intermetallic TiMo<sub>5</sub>Al<sub>2</sub> (P-4m2, #115), neutral vacancy on the Ti sublattice (V<sub>Ti</sub>), 32-site supercell; DFT (PBEsol); N(E) within ~0.4 eV of E<sub>F</sub> 0.692 states/eV per atom
intermetallic Mg<sub>6</sub>Ir<sub>2</sub>Rh, (0001) thin film, thickness t ≈ 8 Å (ordered-cell indices), Hg substitution at the outermost Mg sites; hybrid DFT (HSE06); N(E) within ~0.2 eV of E<sub>F</sub> 0.369 states/eV per atom
intermetallic MgLaAgIn(110) surface (F-43m, #216), 5.1-Å-thick slab; r2SCAN+SOC; N(E) within ~0.2 eV of E<sub>F</sub> 0.993 states/eV per atom
Sr<sub>2</sub>AlNbO<sub>6</sub> (strontium aluminum niobate) (Fm-3m, #225), Co substituting for Nb (Co<sub>Nb</sub>), sublattice concentration 1/4; DFT (r2SCAN) (remark: doubtful); ΔE<sub>sub</sub> 9.06 eV